DFT results

We ran r2SCAN meta-GGA on Mn2FeGa (Imm2, No. 44) and found that its density is 7.51 g/cc, its ΔE vs. competing phases is 36 meV atom⁻¹, its cohesive energy of the solid is 3.61 eV per atom and its density of states at the Fermi level is 0.45 per eV per atom.
When InSnF3 (Cm, No. 8) is calculated with r2SCAN+rVV10, the density is 5.01 g/cc, the ΔE vs. competing phases is 97 meV atom⁻¹ and the cohesive energy of the solid is 3.93 eV per atom.
We ran r2SCAN meta-GGA on TbFe2Al (P-3m1, No. 164) and found that its density is 7.33 g/cc, its ΔE vs. competing phases is 65 meV atom⁻¹ and its density of states at the Fermi level is 0.60 per eV per atom.
We ran r2SCAN+rVV10 on SrPd (Cmcm) and found that its density is 6.06 g/cc, its ΔE vs. competing phases is -10 meV atom⁻¹, its cohesive energy of the solid is 3.77 eV per atom and its density of states at the Fermi level is 0.23 per eV per atom.
We ran r2SCAN+rVV10 on ZnPdSeO6 (P-31c, No. 163) and found that its density is 6.23 g/cc and its cohesive energy of the solid is 3.73 eV per atom.
We ran r2SCAN meta-GGA on ThCu4Hg (F-43m, No. 216) and found that its density is 11.75 g/cc, its ΔE vs. competing phases is 5 meV atom⁻¹ and its cohesive energy of the solid is 3.84 eV per atom.
We ran r2SCAN meta-GGA on Co2Ga2Ge (P-3m1, No. 164) and found that its density is 8.25 g/cc, its ΔE vs. competing phases is 16 meV atom⁻¹, its cohesive energy of the solid is 3.95 eV per atom and its density of states at the Fermi level is 0.61 per eV per atom.
We ran r2SCAN meta-GGA on hexagonal Mn5Si3 (P63/mcm) and found that its density is 5.89 g/cc, its ΔE vs. competing phases is -60 meV atom⁻¹, its cohesive energy of the solid is 4.15 eV per atom and its density of states at the Fermi level is 0.35 per eV per atom. As measured, Mn5Si3 (P63/mcm) has a density of 6.02 g/cm³ (hexagonal, theoretical density).